| Formula | Space group | System | Method | Remark | Total energy with respect to the P213 structure [meV atom⁻¹] |
|---|---|---|---|---|---|
| cobalt silicide (CoSi) | P63/mmc, no. 194 | NiAs-type before relaxation | GFN1-xTB (tight binding) | - | -4.24 |
| NiSi | P63/mmc | started as wurtzite | DFT-r2SCAN | doubtful: it includes the strain energy of another functional's geometry | 392.5 |
| ruthenium silicide (RuSi) | P63/mmc, no. 194 | wurtzite input cell | DFT-PBEsol | - | 697.7 |